At the r²SCAN+rVV10 level, a polar Pca2_1 Hf0.5Zr0.5O2(001) slab between the Ti faces of two TiN(111) electrodes shorted together (8 cation planes thick, ordered alloy, rock-salt TiN strained to fit the film, single domain, polarization counted from cubic fluorite, with Al in place of all the outermost cations and 1/2 O removed for each outermost cation at its top interface, polarized away from the top interface) (remark: not checked against measurements; the film became distorted at an interface; the reference film became distorted at an interface) shows a change in conduction band offset at the top electrode relative to the stoichiometric interface of 0.59 eV.